Simulation summary

Compound, Space group, Functional, Isotropic average of the static dielectric tensor, Mean polar optical phonon energy [meV], Average phonon energy [meV], observed
magnesium monoxide, Fm-3m, r²SCAN, 9.9, 89, 49, "static permittivity 9.7 (periclase, at 1 MHz)"
CaCu2S2, P-3m1, r²SCAN, 12.6, 37, 22, -